Calculated properties

- BaGa2Se4 in Cccm, at 600 K: r2SCAN+rVV10 median mean free path of heat carriers 13 nm, v_median of heat-carrying phonons 1.7 km s⁻¹, median heat-carrier lifetime 7.3 ps